Simulation summary

formula & space group & method & m$_{e}$* [m0] \\
\hline
Na$_{3}$Sr$_{3}$Sb$_{2}$Bi & P$\bar{6}$2m & r2SCAN+D4 & 0.16 \\
Mg6Se4TeS & Cm & PBEsol+D3(BJ) & 0.20 \\